Task: estimate the r2SCAN+U, by a search for non-collinear orders result for MnFe3Sc4O12 (P31m).
Answer: net moment with spins free to turn 0.00 μB per formula unit

Q: What does r2SCAN+U, by a search for non-collinear orders give for ZnW2O6 (Pmn21)?
A: The net moment with spins free to turn is 0.00 μB per formula unit.

Task: estimate the r2SCAN, by a search for non-collinear orders result for MnTiN2 (P3m1).
Answer: net moment with spins free to turn 0.00 μB per formula unit

Q: What does r2SCAN+U, by a search for non-collinear orders give for Fe4In2O9 (R-3c)?
A: The net moment with spins free to turn is 3.27 μB per formula unit.

Q: What does r2SCAN+U+rVV10, by a search for non-collinear orders give for FeOBr (P3m1)?
A: The net moment with spins free to turn is 0.00 μB per formula unit.

Q: What does r2SCAN, by a search for non-collinear orders give for Mn3CrO6 (Ia-3)?
A: The net moment with spins free to turn is 0.00 μB per formula unit.

Q: What does r2SCAN+rVV10, by a search for non-collinear orders give for MnS2 (P-3m1)?
A: The net moment with spins free to turn is 0.00 μB per formula unit.

Task: estimate the r2SCAN+U, by a search for non-collinear orders result for CaCu3SnTc3O12 (R-3).
Answer: net moment with spins free to turn 1.85 μB per formula unit

Q: What does r2SCAN, by a search for non-collinear orders give for Ag7Mg7Fe3AlO3F27 (P3)?
A: The net moment with spins free to turn is 0.00 μB per formula unit.

Task: estimate the r2SCAN+rVV10, by a search for non-collinear orders result for Fe3PS6 (Cm).
Answer: net moment with spins free to turn 0.00 μB per formula unit

Q: What does r2SCAN, by a search for non-collinear orders give for ZrMn2GaGe (I4mm)?
A: The net moment with spins free to turn is 3.79 μB per formula unit.

Task: estimate the r2SCAN+U, by a search for non-collinear orders result for Cu5FeSc6O13 (P-6m2).
Answer: net moment with spins free to turn 0.00 μB per formula unit

Task: estimate the r2SCAN, by a search for non-collinear orders result for SrTiIrO6 (P312).
Answer: net moment with spins free to turn 0.00 μB per formula unit

Q: What does r2SCAN+U, by a search for non-collinear orders give for CsFeO2 (P21)?
A: The net moment with spins free to turn is 0.00 μB per formula unit.

Q: What does r2SCAN+U, by a search for non-collinear orders give for Cu9Mg8Fe3Sb4O27 (P-62m)?
A: The net moment with spins free to turn is 0.00 μB per formula unit.

Q: What does r2SCAN+U, by a search for non-collinear orders give for NaBaTi5OsO14 (R3m)?
A: The net moment with spins free to turn is 0.00 μB per formula unit.

Task: estimate the r2SCAN+U, by a search for non-collinear orders result for Cu3MnRh4O9 (P-6m2).
Answer: net moment with spins free to turn 0.00 μB per formula unit

Task: estimate the r2SCAN+U, by a search for non-collinear orders result for Sr3Ti2ReO9 (P-3m1).
Answer: net moment with spins free to turn 0.00 μB per formula unit

Task: estimate the r2SCAN+U, by a search for non-collinear orders result for Ba2CuSbO6 (Fm-3m).
Answer: net moment with spins free to turn 0.00 μB per formula unit

Task: estimate the r2SCAN+rVV10, by a search for non-collinear orders result for BaHg3Fe2Os2O12 (Pn-3).
Answer: net moment with spins free to turn 0.00 μB per formula unit

Q: What does r2SCAN+U, by a search for non-collinear orders give for Cu2FeGaRh2O7 (R3m)?
A: The net moment with spins free to turn is 0.00 μB per formula unit.